DFT results

Cs2ScBr5 in P4/mmm by PET-OMAD-S (machine-learned potential) → elastic tensor component C44 4.65 GPa, Hill-averaged Poisson ratio 0.272, v_L (polycrystal) 2.231 km/s, polycrystalline shear wave velocity 1.249 km/s, elastic-constant Debye temperature T_D 122.2 K
CdTiTeO6 in P-31c by SevenNet-l3i5 (machine-learned potential) → formation energy from the elements -1.72 eV per atom
TiTaNbN3 in P3m1, 9 GPa by DFT (LDA) → density of states N(E) averaged over approximately E_F ± 0.2 eV 0.427 states/eV per atom
Ti2Ru2CoCuAl2 in I-4 by r²SCAN+rVV10 → mean atomic volume 13.2 A^3/atom
filled β-cristobalite-type CsTaN2 by optB88-vdW → shear modulus (VRH average) 33.65 GPa, E_Hill 91.63 GPa, elastic tensor component C11 138.7 GPa, elastic tensor component C12 96.02 GPa, elastic tensor component C44 45.69 GPa
ordered In0.875Al0.125Sb in Amm2, -3% uniaxial strain parallel to [010] by DFT (r2SCAN) → energy difference ΔE with respect to the unstrained lattice 6.501 meV per atom, axial stress under uniaxial loading (tensile positive) -2.044 GPa
ordered Sn0.5Si0.5P in I-42d by DFT (r2SCAN) → formation energy from the elements 0.06 eV per atom
nickel digermanide in C2/m by vdW-DF-cx (remark: doubtful: it includes the strain energy of another functional's geometry) → formation energy from the elements -0.09 eV per atom
Mn2Fe3Pd2Ni3 in P4/mmm, at the lattice parameters of Mn2Fe3Co2Ni3 by hybrid DFT (HSE06) → calculated energy band gap 0.00 eV
C10H24Cu2N4O8 in P-1, at 4 GPa by HSE12s (remark: not the ground state) → calculated energy band gap 4.30 eV
AgSb2F12 in P-1, +1.6% biaxial strain in the (001) plane by rVV10 (remark: doubtful: the average over energy may be far from the value at the Fermi level itself, and can even change the other way) → density of states N(E) averaged over approximately E_F ± 0.4 eV 0.263 states/eV per atom
WRu2Co in Pmm2, at the lattice parameters of NbRu2Co by DFT (r2SCAN) → ⟨d_NN⟩ 2.639 angstrom, mean bond length between the W site and its 12 nearest neighbours 2.681 angstrom